Simulation summary

- SiO2(101) surface (α-cristobalite) bearing 4.9 OH/nm² as single silanols, reaction O-SiH(NMe2)2* → O-SiH2(NMe2)* + MeN=CH2 (β-hydride elimination; following O-H* + SiH(NMe2)3 → O-SiH(NMe2)2* + HNMe2; the grafted Si is bonded to one O of the surface), 1.63 nm² cell: r2SCAN+rVV10 (remark: not checked against measurements) reaction energy ΔEr to the isolated products 2.32 eV, reaction energy to the separated products at the best site found 2.10 eV, reaction energy to the adsorbed products, before desorption 1.67 eV, E_des of the gaseous product 0.65 eV
- clean copper (110) surface, reaction MoCl5 → MoCl4* + Cl* (dissociative adsorption), 1.08 nm² cell: r2SCAN+rVV10 (remark: this method missed its lab check on barriers) barrier height referenced to the adsorbed state 0.30 eV, TS energy vs. separated reactants -4.92 eV, Ea,rev 0.81 eV
- splitting of CH2OH* into co-products CH2* and OH* on the (0001) face of ruthenium: RPBE//rev-vdW-DF2 (remark: not checked against measurements) energy change of the surface reaction, each species adsorbed on its own -0.75 eV
- beta-Si3N4 (P63/m), H in an interstitial position (H(i)), charge 0, spin 1/2, about C3h symmetry, nucleus: N with 3 Si at 1.74 Å, 2.8 Å from the atom with the most spin, mean of 6 alike: r2SCAN on HSE06 geometries (remark: this charge is never the stable one) e²Qq/h (¹⁴N) -2.30 MHz, atomic spin population (Voronoi partitioning) 0.009 electrons
- the reaction CH3O* → CH3* + O* on Al-terminated θ-CuAl2(001): rev-vdW-DF2 TS C···O distance (bond cleavage) 2.13 Å, transition-state imaginary-mode wavenumber with immobile slab atoms, sign dropped 403 cm^-1, net charge on the adsorbate at the saddle point (Bader partitioning) -1.43 e, ZPVE correction to the forward barrier height -0.14 eV
- one extra H2O molecule (intact or dissociated into two OH groups) in amorphous In-Ga-Zn-O (In:Ga:Zn = 2:1:3), at a site beside a void where it rests at charge 0 as two hydroxyls, with O bonded to Zn at 2.03 Å, Zn at 2.23 Å, In at 2.27 Å, and O bonded to Ga at 1.89 Å, Zn at 1.99 Å, Zn at 2.20 Å: r²SCAN (remark: a learned potential made the glass; not checked against measurements, and a related check on crystals missed; one site in one model; includes a lasting rearrangement of the glass) total energy of the two-hydroxyl configuration minus that of the molecular configuration -1.52 eV
- BAs (F-43m), ISF lying in the (111) plane, under 2% tensile biaxial strain in the plane: HSE06 on r2SCAN geometries (remark: not checked against measurements) planar fault energy 95.9 mJ/m²
- the reaction AlH(CH3)2Cl* + CoCl* → Al(CH3)2Cl* + CoHCl* on Al/Co-terminated CoAl(110): r2SCAN+rVV10//rev-vdW-DF2 (remark: this method puts whole depositions too far uphill; the energy of spin polarization is rev-vdW-DF2's; the program warned about an electronic state; the slab's lower magnetic state isn't used) energy change of the surface reaction, each species adsorbed on its own 0.08 eV
- ScAu2 (I4/mmm), r2SCAN structure: r2SCAN with spin–orbit coupling + Boltzmann transport with a constant relaxation time (remark: the same calculation in r2SCAN missed its lab check on Hall coefficients for a constant mean free path; the mean Hall coefficient's sign depends on the scattering that is assumed) ordinary low-field Hall coefficient RH for B ∥ a at 295 K (negative for electrons) -3.37 ×10⁻¹⁰ m³/C, normal Hall coefficient at 295 K in a weak magnetic field parallel to c (negative for n-type conduction) 1.68 ×10⁻¹⁰ m³/C, ordinary Hall coefficient R0 in the weak-field limit at 295 K, averaged over directions (negative for electron-like carriers) -1.69 ×10⁻¹⁰ m³/C
- surface-hydroxylated m-ZrO2(-111) (4.5 OH_br/nm²), surface Zr atom (bonded to 6 O; 1.8 Å below the adsorbate-free surface's top heavy atom) beside reacted XeF2 (split into Xe (with no bond to the surface) and 2 × F (on Zr)), coverage 0.75 per nm²: PBEsol ΔSCF on r2SCAN+rVV10 geometries (remark: its lab check passed, but had no case like this; other products may be lower; less sure for a transition metal in a compound) zirconium 3d5/2 core-electron binding energy shift (ΔCEBE) from the same level in the substrate -0.01 eV
- cubic diamond (C), substitutional Al atom (Al(C)), charge +1, spin 1, about C3v symmetry, nucleus: C with 4 C at 1.50 to 1.56 Å, 1.5 Å from the atom with the most spin, mean of 6 alike: r2SCAN on HSE06 geometries (remark: probably depends on the cell's size; in a test radical the isotropic part was over 25% off the all-electron value) isotropic ¹³C hyperfine coupling constant -2.12 MHz, dipolar ¹³C hyperfine coupling constant T (A∥ = a_iso + 2T) 1.57 MHz
- splitting of CH2C(O)CC(C)O* into co-products CH2C(C)O* and CCO* on the (110) face of molybdenum: optB88-vdW//rev-vdW-DF2 (remark: not checked against measurements) energy change of the surface reaction, each species adsorbed on its own -0.44 eV
- clean Si0.5Ge0.5(001)-2×1, band of the Si-Si stretch of SiH3 bonded to Si (mixed with the motion of the slab's own bonds; one mode per cell) at the reacting site after the step SiH4(g) → SiH3* + H* (at the two atoms of one dimer (bare Si and bare Si)), 2.5 nm² cell: r2SCAN+rVV10 (remark: the product may have lower forms) mean internuclear distance r of the bonds taking part in the stretch 2.332 Å, longitudinal Cartesian force constant between the bonded atoms 9.2 eV/Å², contribution of the assigned motion to the band 70 %
- non-crystalline Ga-Zn oxide of metal composition Ga:Zn = 1:2, Ga atom (bonded to 4 O at 1.84 to 1.86 Å), defect-free, quenched sample 1: HSE06 on r2SCAN geometries (remark: such values missed their lab check; a learned potential made the glass) ⁷¹Ga quadrupolar coupling constant C_Q 9.8 MHz
- otherwise H-covered 4H-SiC(11-20), reaction Br* + H* → HBr(g) (recombinative desorption) at two bonded surface atoms (Si-Br and C-H), 1.07 nm² cell: RPBE//r2SCAN+rVV10 (remark: not checked against measurements) reaction energy ΔEr to the isolated products 3.19 eV, reaction energy to the adsorbed products, before desorption 3.34 eV, E_des of the gaseous product -0.15 eV
- WSSe/WSe2 bilayer (AbA CaC stacking, top layer ordered Se-W-S from the interface outward), sites lettered from the bottom, anions in capitals, strained to a common lattice: r2SCAN+rVV10 (remark: not checked against measurements) E − E(AbA BcB) -0.05 meV per unit cell, vdW gap d_vdW (atomic plane to atomic plane) 3.311 Å, ΔV (top vacuum − bottom vacuum) -661.7 mV, ω_shear (rigid layers) 14.0 cm^-1, rigid-layer breathing mode frequency 25.1 cm^-1, interlayer charge transfer (electrons moved from the lower to the upper layer) -1.29 ×10¹² cm⁻²